First-principles data

According to DFT (r2SCAN), self-trapped holes (a peroxide at charge +2) in amorphous In-Ga oxide (In:Ga = 1:5) (on atoms within a few Å of an O site at the top of the valence band, originally bonded to Ga at 1.85 Å, Ga at 1.90 Å, In at 2.23 Å) (remark: a learned potential made the glass; not checked against measurements, and a related check on crystals missed; a single hole may be bound too weakly; one site in one model) has an effective correlation energy U of -0.17 eV. At the DFT (r2SCAN) level, O vacancy in the vicinity of the a-SiO2/a-La2O3 interface (4.1 Å into the amorphous La2O3 from interface 1, at a site bonded to 4 La) (remark: one site in one model; a lower electronic state wasn't relaxed; a nearby site is lower; a lower state of another sort isn't counted; not converged with the cell's size; a lower structure may be missing; the same calculation in HSE06 missed its lab check) shows an effective correlation energy U (charge +1) of 0.98 eV. According to DFT (r2SCAN), O interstitial in amorphous In2O3 (at a site where it rests at charge 0 as a peroxide ion, with O bonded to In at 2.17 Å, In at 2.46 Å, In at 2.46 Å, and O bonded to In at 2.12 Å, In at 2.22 Å) (remark: a learned potential made the glass; not checked against measurements, and a related check on crystals missed; a single hole may be bound too weakly; one site in one model; may include the glass's own relaxation; includes a lasting rearrangement of the glass) has an effective correlation energy U of -0.09 eV. According to TASK, N_O near the a-HfO2/a-In3GaZn2O8 interface (0.5 Å into the amorphous In3GaZn2O8 from interface 1, at a site bonded to 1 Ga + 1 Hf + 1 Zn) (remark: one site in one model; includes a wider rearrangement of the stack; not converged with the cell's size; the same calculation in HSE06 missed its lab check) has an effective correlation energy U (charge +2) of -0.82 eV and an effective correlation energy U (charge +1) of -0.73 eV.